First-principles data

oxidative-addition intermediate in the homogeneous gas reaction between IrCl(CO)2 and H2 that produces IrH2Cl(CO)2, singlet, both breaking and forming bonds present
functional: PW6B95-D3(BJ)//ωB97X-D3(BJ)
remark: not checked against measurements
H_rel (298 K, separated reactants as zero): -36.5 kJ mol⁻¹

amorphous HfO2 surface bearing 6.7 OH groups per nm², HfCl4 adsorbed on a full inhibitor layer of hexanethiol (bound by HexSH + OH* → C6H13S* + H2O; 4.2 per nm²), less one molecule per cell,, surface cell area 1.19 nm²
functional: transition-state theory on rev-vdW-DF2//r2SCAN+rVV10
remark: not checked against measurements; one patch of a glass that a learned potential made; with estimated vibrations
activation energy for molecular desorption from the Arrhenius equation at 250 °C: 1.41 eV
decadic logarithm of the molecular desorption rate constant in s⁻¹ at 150 °C: 1.0
decadic logarithm of the molecular desorption rate constant in s⁻¹ at 250 °C: 4.2
decadic logarithm of the molecular desorption rate constant in s⁻¹ at 350 °C: 6.4

solid W(C4H6)(CO)4 (C4H6 has SMILES C=CC=C), molecular crystal, space group P-1, 2 formula units per primitive cell, hypothetical packing copied from the Cr analogue
functional: PBE0-D4//rev-vdW-DF2
remark: the same calculation in rev-vdW-DF2 missed its lab check on differences between like compounds
magnitude of the static lattice energy (vibrations neglected): 82.9 kJ mol⁻¹
enthalpy change on sublimation at 298 K: 77.4 kJ mol⁻¹
D4 contribution to ΔE_sub (static): 81.9 kJ mol⁻¹

low-density a-InGaZnO4 (ρ = 4.75 g/cm³), O atom (bonded to 1 In and 3 Zn; 2.96 Å from the defect) at interstitial H (charge -1; as H on metal; nearest metals Zn at 1.7 Å, In at 1.8 Å, Zn at 2.9 Å, In at 3.2 Å and Ga at 3.3 Å)
functional: DFT (r2SCAN)
remark: such values missed their lab check; a learned potential made the glass; usually not the lowest form at this charge
C_Q(¹⁷O): -2.70 MHz
quadrupolar asymmetry parameter ηQ: 0.43

monoclinic Al7BN8 [Cm], ruthenium incorporated on the boron sublattice (Ru_{B}), alloy with ordered site occupancies
functional: hybrid DFT (HSE06)
remark: less sure for a partly filled d or f shell; the host's gap may be too narrow
trap level Et − Ev (−/2−): 3.94 eV
trap depth Ec − Et (−/2−): 1.11 eV

amorphous mixed oxide of indium, gallium and zinc in the atomic proportions 4:2:3, O atom (bonded to 1 In, 1 Ga and 2 Zn; 3.77 Å from the defect) at interstitial H (charge +1; as a hydroxyl; nearest metals Zn at 2.3 Å, Zn at 2.4 Å, Zn at 2.4 Å, In at 2.5 Å and Ga at 3.0 Å)
functional: HSE06 on r2SCAN geometries
remark: such values missed their lab check; a learned potential made the glass
C_Q(¹⁷O): -2.29 MHz

reaction MoH2Cp2* + H* → MoH2(Cp)* + CpH* on Mo(110) precovered with 11.4 H per nm², supercell area of 1.75 nm²
functional: harmonic transition-state theory on RPBE//rev-vdW-DF2
remark: an adsorbed state may be short-lived; the barrier may be far too high, as the path may not begin at the reactant's lowest pose; the barrier may be too low, as DFT didn't follow the whole path; DFT didn't follow the whole path; may be too fast, as any rise to the separated fragments isn't counted
lg(kf/s⁻¹) at 200 °C, site-normalised, unit coverages: -5.3
lg(kf/s⁻¹) at 300 °C, site-normalised, unit coverages: -2.1
lg(kf/s⁻¹) at 400 °C, site-normalised, unit coverages: 0.2

rutile titanium dioxide [P4_2/mnm], oxygen vacancy (V_{O}), charge 0, spin 1, about C1 symmetry, nucleus: O with 3 Ti at 1.88 to 1.98 Å, 5.8 Å from the atom with the most spin
functional: hybrid DFT (HSE06)
remark: the sign means little, as η is near 1
¹⁷O quadrupolar coupling constant CQ: 1.22 MHz
electric field gradient asymmetry parameter: 0.97

gaseous PH2(NEtMe)⁺, doublet, cation of: (ethylmethylamino)phosphine
functional: ωB97X-D3(BJ)
P(center)–H(ligand) distance: 1.410 Å
P-N internuclear distance: 1.668 Å
H–P–H interatomic angle: 104 degrees
H–P–N angle: 102 degrees

S adatom on free-standing monolayer SnS (puckered)
functional: r2SCAN+rVV10
remark: an unsure charge correction; such values missed their lab check
trap level Et − Ev (2+/0): -0.19 eV
trap depth Ec − Et (2+/0): 2.06 eV
ε(+2/0) vs. vacuum: -5.14 eV

cubic LiCu2Ge [Fm-3m], single-crystalline, specularity parameter p = 0, average over crystal orientations
functional: r2SCAN + a Boltzmann size-effect model
remark: not checked against measurements; its bulk resistivity comes from a calculation that missed its lab check
ρ_film (5 nm, 295 K): 15.8 μΩ-cm
ρ_film (10 nm, 295 K): 11.6 μΩ-cm
ρ_film (20 nm, 295 K): 9.34 μΩ-cm
ρ_film (50 nm, 295 K): 7.91 μΩ-cm

amorphous In-Ga-Zn oxide (In:Ga:Zn = 5:1:3), O atom (neighbours Zn at 2.01 Å (which has 4 O), In at 2.11 Å (5 O), In at 2.17 Å (7 O), In at 2.30 Å (6 O); 2.51 Å from the defect) at an O vacancy (charge +2; the missing O was bonded to 2 In and 1 Zn; nearest metals Zn at 2.0 Å, In at 2.4 Å, In at 2.5 Å, In at 3.4 Å and In at 3.5 Å)
functional: DFT (r2SCAN)
remark: not checked against measurements; a learned potential made the glass; without the cell's charged background, about 0.2 eV higher per unit of positive charge; with the core hole its sign may differ
initial-state O 1s core-level binding energy shift relative to the O average in the defect-free film: 0.49 eV
initial-state O 1s core-level shift (CLS) from the same atom's binding energy in the pristine structure: 0.38 eV

(32-51) twin boundary in hcp Hf
functional: DFT (r2SCAN)
distance from the centre of the largest interstitial void to the nearest atomic nucleus: 2.24 Å

the gas-phase reaction Cr(acac)3 + H2O → Cr(OH)(acac)2 + Hacac, acac: acetylacetonato
functional: transition-state theory on PBE0-D3(BJ)
remark: not checked against measurements; the saddle lies below the separated products; the barrier from the reactants' complex may be much higher
log10 of the pseudo-first-order rate coefficient (s⁻¹) at 200 °C under 100 Pa of the co-reactant: -7.2
log10 of the pseudo-first-order rate coefficient (s⁻¹) at 300 °C under 100 Pa of the co-reactant: -5.4
log10 of the pseudo-first-order rate coefficient (s⁻¹) at 400 °C under 100 Pa of the co-reactant: -4.1

elementary step AlH3I* + * → AlH3* + I* on Cu(111)
functional: harmonic transition-state theory on r2SCAN+rVV10//rev-vdW-DF2
remark: the same calculation in rev-vdW-DF2 missed its lab check on barriers; a bond is so stretched that an adsorbate may be little more than its pieces
log10 of the forward rate coefficient in s⁻¹ at 200 °C: 11.0
log10 of the forward rate coefficient in s⁻¹ at 300 °C: 11.3
log10 of the forward rate coefficient in s⁻¹ at 400 °C: 11.5

EtOH adsorbed on a free monolayer of MoS2, with one top S in 16 missing, molecular adsorption, coverage 0.72 nm⁻²
functional: r2SCAN+rVV10
remark: not checked against measurements
electronic adsorption energy ΔE_ads, exothermic negative: -0.36 eV

aqueous cleavage of the Si-Ge bond of Si(OSiH3)3-GeH3 (a cluster model of SiGe under its native oxide) by F⁻, 3 additional explicit H₂O, etchant at 1 mol L⁻¹, associative reaction path
functional: ωB97M-V/SMD//B3LYP-D4
remark: this method missed its lab check
ΔG_TS4 relative to the sum of the isolated reactants (H transfer, T = 25 °C): 36.0 kJ mol⁻¹
relative free energy of the product complex (PC) at 25 °C, with the sum of the isolated reactants set to zero: -74.0 kJ mol⁻¹

cubic aluminum arsenide, phosphorus incorporated on the aluminum sublattice (P_{Al}), q = +2, n_def = 1 × 10²⁰ cm⁻³, no scattering by free carriers
functional: HSE06 (partly with r2SCAN force constants) + T-matrix and Boltzmann transport
remark: the same calculation in r2SCAN missed its lab check on dopants that give free carriers; the defect's scattering is probably a little low
κ_lat at room temperature with the defect modeled as a pure force-constant perturbation: 59.2 W/m-K

gaseous WMe, name: methyltungsten
functional: r2SCAN-D4//ωB97X-D3(BJ)
electronic energy difference E(quartet) − E(sextet): 0.63 eV

cubic Ir (iridium) [Fm-3m], substitutional Bi solute on the Ir site at a coherent (111) twin boundary
functional: DFT (r2SCAN)
remark: not checked against measurements
segregation energy at the site closest to the fault plane (negative = bound): -0.118 eV

ferroelectric orthorhombic (Pca2_1) ZrO2 with 3.12% uncompensated oxygen vacancies (per O site), monodomain (111) film under +2% biaxial epitaxial strain, Zr32O62 cell, long axis along 1, polarization (relative to fluorite) along 3
functional: r2SCAN+rVV10
remark: not checked against measurements
piezoelectric modulus e33: -1.93 C/m2
piezoelectric modulus e31: -2.20 C/m2
piezoelectric modulus e32: -2.01 C/m2
piezoelectric modulus e15: -0.36 C/m2
piezoelectric modulus e24: 0.73 C/m2

gaseous CF3SO3H, name: trifluoromethanesulfonic acid
functional: ωB97M-V//ωB97X-D3(BJ)
change in cation energy upon geometry optimization from the neutral structure: -1.11 eV

one Mn atom on free-standing pristine graphene, at 6% biaxial tension
functional: r2SCAN+rVV10
remark: not checked against measurements; assumes that the spin changes freely
permeation barrier across the sheet, referenced to the landing site: 3.03 eV

reaction Rh(CH2CHCHCH2)Cp(g) + 1/4 CH3OH(g) → Rh(s) + CpH(g) + CH2CHCHCH2(g) + 1/4 CO(g)
functional: CCSD(T) with measured sublimation enthalpies
ΔHr at 298 K: 0.21 eV

gas-phase reaction GeCl2(OiPr)2 → GeCl(OiPr)2 + Cl
functional: a collision-limit estimate on PBE0-D3(BJ)
remark: not checked against measurements
log10 of the upper limit to the high-pressure-limit rate constant (s⁻¹) at 200 °C: -24.9
log10 of the upper limit to the high-pressure-limit rate constant (s⁻¹) at 300 °C: -17.5
log10 of the upper limit to the high-pressure-limit rate constant (s⁻¹) at 400 °C: -12.3

amorphous mixed oxide of indium, gallium and zinc in the atomic proportions 1:2:1, O atom (bonded to 2 Ga and 1 Zn at 1.87 to 1.97 Å), defect-free quenched configuration #4
functional: r2SCAN with semicore states
remark: such values missed their lab check; a learned potential made the glass
C_Q(¹⁷O): 5.42 MHz

gas-phase dissociation iPrNH2 → CH3CH(CH2)NH2 + H, parent molecule: isopropylamine
functional: PBE0-D3(BJ)//ωB97X-D3(BJ)
remark: not checked against measurements
bond dissociation energy D_0: 4.18 eV

gaseous SiMe(NHMe), name: methyl(methylamido)silicon
functional: r2SCAN-D4//ωB97X-D3(BJ)
remark: not checked against measurements
IP_vert: 7.95 eV
AIE: 7.49 eV

Ge(100)-(2×1) with one SH and one H per dimer, all SH on the same side of the dimer row, reaction S-H* + HfCl4 → S-HfCl3* + HCl (first ligand exchange), 1.28 nm² supercell
functional: rev-vdW-DF2//r2SCAN+rVV10
remark: not checked against measurements
energy of adsorption before reaction, with negative values for bound states: -0.76 eV
energy change on going from the separated reactants to the separated products: 0.18 eV
energy change from the separated reactants to the separated products, at the energetically preferred site found: 0.15 eV
energy of reaction from isolated reactants to adsorbed products, before any product desorbs: -0.01 eV
desorption energy E_des (gaseous product): 0.19 eV

the gas-phase reaction PH3 + HF → PH2F + H2
functional: transition-state theory on ωB97M(2)//PBE0-D3(BJ)
remark: not checked against measurements; the barrier from the reactants' complex may be much higher
log10 of the pseudo-first-order rate coefficient (s⁻¹) at 200 °C under 100 Pa of the co-reactant: -25.1
log10 of the pseudo-first-order rate coefficient (s⁻¹) at 300 °C under 100 Pa of the co-reactant: -20.0
log10 of the pseudo-first-order rate coefficient (s⁻¹) at 400 °C under 100 Pa of the co-reactant: -16.4

transition state of the gas-phase ligand exchange Ru(Me-amd)2(CO)2 + AlH3 → RuH(Me-amd)(CO)2 + AlH2(Me-amd), singlet path, step 1 of 2; Me-amd: N,N'-dimethylacetamidinate
functional: ωB97X-D3(BJ)
Al–N separation for the bond created by the reaction: 1.96 Å
Al-N Mayer bond order (bond formed by the reaction): 0.56

CH3CHCHC on Al-terminated RuAl(100)
functional: RPBE//rev-vdW-DF2
remark: the same calculation in rev-vdW-DF2 missed its lab check
formation energy with CH4(g) and H2(g) as reference states: 5.34 eV